Crystal; Symmetry; Case; Theory; Result
NiRuAl3; Cmmm; 1/1 superlattice; r2SCAN meta-GGA; mean Ni–neighbor distance (14 nearest neighbors) 2.740 Å
TaTiCo6; P4/nmm; 2/2 superlattice; PBEsol+DMFT; computed energy gap 0.00 eV
CeSnO4; R-3m; 2/2 superlattice; PET-OMat-S (machine-learned potential); V/N 12.5 A^3/atom
CuHg2BSe2S2; C2; 1/1 superlattice; GGA-PBEsol; "reflectivity R(λ = 589 nm) 39.40 %; n at 589 nm 3.501; imaginary part of the refractive index at 589 nm 1.688; n at 193 nm 1.860; imaginary part of the refractive index at 193 nm 1.787; threshold energy for strong absorption (10 per micrometer) 1.512 eV"
Co2CuAl2; I4mm; -; r2SCAN meta-GGA; enthalpy of formation -0.30 eV per atom
ErHCl; -; nanosheet; rVV10; net magnetization 0.88 μ_B/atom
PdAg2Au2; Pmmm; 1/1 superlattice; GGA-PBEsol; V/N 16.3 A^3/atom
CrCoCuIn; P4/nmm; 1 + 1 superlattice; WC; V/N 13.6 A^3/atom
YSeS; Pmmm; 1/1 superlattice; r2SCAN meta-GGA; "threshold energy for strong absorption (10 per micrometer) 3.180 eV; reflectivity R(λ = 589 nm) 24.77 %; n at 589 nm 2.977; imaginary part of the refractive index at 589 nm 0.115; n at 193 nm 2.051; imaginary part of the refractive index at 193 nm 1.858"
CrTi2HfN4; Cm; -; WC; net magnetization 0.11 μ_B/atom
Mg4ZnHgAs4; P3m1; 1/1 superlattice; HSE06 hybrid DFT; V/N 20.9 A^3/atom
Zr8Rh2FeNi; P422; 1/1 superlattice; GGA-PBEsol; V/N 18.5 A^3/atom